Simulation summary

According to HSE06@PBE, a zirconia(100) slab [#137] (slab thickness = 5.4 Å) has an ionization energy of 5.93 eV.

According to PBE, GeSi₅C₂ [#25] has a lattice constant a of 3.482 Å, a lattice constant b of 3.483 Å and a lattice constant c of 9.962 Å.